Simulation summary

Ca2HfZrSb4 (calcium hafnium zirconium antimonide) in P2/m by DFT (PBEsol) => density of states within about 0.4 eV of the Fermi energy 0.276 states/eV per atom
Ta2W2S7Te in P3m1 by r²SCAN+D3(BJ) => density of states within about 0.4 eV of the Fermi energy 0.343 states/eV per atom
Sc4AgZnGa2 intermetallic in R-3m by hybrid DFT (HSE06) => density of states within about 0.4 eV of the Fermi energy 0.492 states/eV per atom
Sc2NO in R-3m by r²SCAN+SOC => density of states within about 0.4 eV of the Fermi energy 0.259 states/eV per atom